{"compound": "Ni4Pb3Sn", "space_group": "Pmmn", "system": "(001) surface", "method": "RPBE", "remark": "on (001), nearest to Ni", "RPBE energy of H2O fragments coadsorbed on neighboring sites [eV]": 0.71}
{"compound": "CoNi3Ge4 (012)", "space_group": "P2_1/m", "method": "RPBE", "remark": "on (012), O next to Ge, H to Co and Ni", "RPBE energy of H2O fragments coadsorbed on neighboring sites [eV]": -0.17}
{"compound": "TaMnCo4 (111)", "space_group": "F-43m", "method": "RPBE", "remark": "on the Mn side of (111), O next to Co and Mn, H to Co, Mn and Ta", "RPBE energy of H2O fragments coadsorbed on neighboring sites [eV]": -1.23}
{"compound": "ordered Hf0.5Zr0.5N (10-14)", "space_group": "R-3m", "method": "RPBE", "remark": "on (10−14), O next to Hf, H to N", "RPBE energy of H2O fragments coadsorbed on neighboring sites [eV]": -0.50}
{"compound": "HfTa3C4 (100)", "space_group": "Pm-3m", "method": "RPBE", "remark": "on the HfTaC2 side of (100), O next to Hf, H to C", "RPBE energy of H2O fragments coadsorbed on neighboring sites [eV]": -0.41}
{"compound": "ZrMoN (001)", "space_group": "P4/nmm", "method": "RPBE", "remark": "on (001), O next to Zr, H to N", "RPBE energy of H2O fragments coadsorbed on neighboring sites [eV]": -0.15}
{"compound": "Sc3Hf5N8", "space_group": "R-3m", "system": "(01-12) surface", "method": "RPBE", "remark": "on the ScHfN2 side of (01−12), O next to Hf, H to N", "RPBE energy of H2O fragments coadsorbed on neighboring sites [eV]": -0.58}
{"compound": "tetragonal YSi2 (105)", "method": "RPBE", "remark": "on (105), O next to Y, H to Si", "RPBE energy of H2O fragments coadsorbed on neighboring sites [eV]": -0.35}
{"compound": "HfPdAu2 (001)", "space_group": "Pmmn", "method": "RPBE", "remark": "on (001), O next to Hf, H to Au, Hf and Pd", "RPBE energy of H2O fragments coadsorbed on neighboring sites [eV]": -0.72}
{"compound": "Ti2CN (10-14)", "space_group": "R-3m", "method": "RPBE", "remark": "on (10−14), O next to Ti, H to C", "RPBE energy of H2O fragments coadsorbed on neighboring sites [eV]": -0.21}
{"compound": "CrCoAs (11-21)", "space_group": "P-62m", "method": "RPBE", "remark": "on the CoAs side of (11−21), next to Co and Cr", "RPBE energy of H2O fragments coadsorbed on neighboring sites [eV]": -1.65}
{"compound": "L12 TiPt3 (111)", "space_group": "Pm-3m", "method": "RPBE", "remark": "on (111), O next to Ti, H to Pt", "RPBE energy of H2O fragments coadsorbed on neighboring sites [eV]": -0.79}